Hf2Ti7(010) [Amm2, no. 38], 6.8 Å thick film by LDA => WF 4.54 eV
alpha-SrSi2(001), 4.9 Å thick film by LDA => WF 3.15 eV